Simulation summary

## bixbyite In2O3 [#206], Ir on the In site, charge +3, spin 3/2, on the In site with 6 O at a mean 2.18 Å, about S6 symmetry, nucleus: In with 6 O at 2.12 to 2.29 Å, 6.11 Å from the atom with the most spin, mean of 6 alike
PBEsol on HSE06 geometries results
¹¹⁵In nuclear quadrupole coupling constant: 176 MHz
spin-up minus spin-down electron count in the atom's Voronoi cell: 0.001 electrons